Simulation summary

Formula	Symmetry	Case	Functional	Remark	Average outward displacement of the defect's nearest neighbors [Å]	Maximum atomic displacement in the host lattice [Å]
MnCr2WO8	Cmmm	neutral Cr vacancy, 24-atom cell	DFT-r2SCAN	not the ground state	0.148	0.266
Ni2Si3	P63/mmc, No. 194	V_Si[0] (6-fold site), 40-atom supercell	DFT-r2SCAN	-	0.053	0.055